First-principles data

With DFT-r2SCAN, we obtain for In2NAs in R3m (+2% uniaxial strain along [0001]) an electronic density of states near the Fermi level (within about 0.2 eV) of 0.141 states/eV per atom, a strain energy per atom of 3.386 meV per atom and a uniaxial stress (+ tensile, − compressive) of 2.570 GPa.
With DFT-PBEsol, we obtain for AlSc2InN4 in P-4m2 (+1.5% biaxial strain in the (001) plane) a unit-cell edge length a of 3.447 Å, a cell length c of 9.133 Å, a density of 4.404 g cm⁻³, an average nearest-neighbor distance of 2.044 Å, a shortest center-to-vertex distance in the In coordination polyhedron of 2.159 Å and a longest In bond length in the first coordination shell of 2.159 Å.
Calculations on K2GeF6 in P-3m1 (-1.5% uniaxial strain along [0001]) with DFT-PBEsol yield a strain energy per atom of 0.766 meV per atom and a uniaxial stress (+ tensile, − compressive) of -0.677 GPa.
Calculations on PbGeCSe in R3m (at 2 GPa) with DFT-PBE (remark: doubtful: the gap is so narrow that the bands may be inverted) yield a conduction-band effective mass of 0.38 mₑ.
Calculations on Cu3FeZr2 in R-3m (on the lattice of Zr2FePt3) with WC yield an electronic density of states near the Fermi level (within about 0.2 eV) of 1.213 states/eV per atom, a spin polarization near the Fermi level of -24.21 % and a maximum local spin moment of 1.968 Bohr magnetons.
Calculations on bunsenite (NiO) with DFT (LDA) (remark: not the ground state; doubtful: it includes the strain energy of another functional's geometry) yield a formation enthalpy of -0.70 eV/atom. As measured, NiO (Fm-3m) has a formation enthalpy of -239.7 kJ/mol (rocksalt, 298 K).
With SevenNet-0 (machine-learned potential), we obtain for TiZr3O8 in Pmmm an average volume per atom of 10.9 A^3/atom.
With DFT-PBE, we obtain for ZnMnO2 in P3m1 (-3% biaxial strain in the (0001) plane) an electronic density of states near the Fermi level (within about 0.2 eV) of 0.073 states/eV per atom, a spin polarization near the Fermi level of 75.31 % and a maximum local spin moment of 4.494 Bohr magnetons.